compound; symmetry; case; theory; remark; result
Zr2InAl; I-4m2; (100) surface, 4.1 Å film; TM; -; density of states within about 0.2 eV of the Fermi level 0.775 states/eV per atom
ordered CdS₀.₆Se₀.₄; No. 71; P substituting for S (P_S) (site 1 of 2), 1 in 9; DFT (r2SCAN); -; substitution energy 2.42 eV
Ta₂NbSe₁₂I; No. 114; -; hybrid DFT (HSE06); doubtful: it includes the strain energy of another functional's geometry; energy of mixing from Nb3Se12I and Ta3Se12I in the P4/mnc structure -6.902 meV/atom
ZrO₂; -; slab cut parallel to the (001) plane, about 8 Å thick; DFT-LDA; -; ionization potential 7.46 eV
MnNiZn3Cd3; Amm2; -; PBEsol+DMFT; -; "largest lasting moment of a d shell in the paramagnet 3.061 μB; largest instantaneous moment of a d shell 3.252 μB"
CrPd₃Au₂; No. 10; Co substituting for Pd (Co_Pd) (next to 6 Au, 2 Cr and 4 Pd), 1 in 12; hybrid DFT (HSE06); doubtful; substitution energy -0.13 eV
Zr₄SiC₂; No. 11; neutral vacancy on the Zr sublattice (V_Zr) (16-fold site), 28-atom cell, from the pure elements; DFT (PBEsol); -; formation energy 4.28 eV
Fe₄Pd₄Ni₅; No. 87; -; AM05; -; calculated band gap 0.00 eV